lanthanum-doped tetragonal HfO$_{2}$ (space group P42/nmc) with La on 6.25% of its cation sites and compensating vacancies on 1.56% of its O sites, in-plane lattice fixed to the polar phase's (111) plane at +1% biaxial strain, most stable orientation of this phase, one Hf$_{30}$La$_{2}$O$_{63}$ special quasirandom structure by r²SCAN (remark: the same calculation in r2SCAN+rVV10 missed its lab check; the tetragonal cell is distorted, and is tetragonal only on average) => energy above the polar Pca2_1 film 25.3 meV per formula unit